DFT results

[B3LYP-D4/C-PCM with 12 explicit outer waters] aqueous [Mn(SO4)(H2O)5] complex, octahedral, sextet, ligand bound by 1 sulfuryl O; ligand, in any protonation state: sulfate: mean bond length from Mn to the ligand's sulfuryl O = 2.159 Å, average manganese–water bond length = 2.232 Å, number of hydrogen bonds accepted from the solute by outer-shell water molecules = 8, number of solute–outer water hydrogen bonds with the solute as acceptor = 6